crystal	method	remark	4-fold coordinated Ga fraction [%]	5-fold coordinated Ga fraction [%]	6-fold coordinated Ga fraction [%]
amorphous ternary In-Ga-O oxide, In:Ga = 1:2 by atom count	r²SCAN	a learned potential made the glass	55	39	6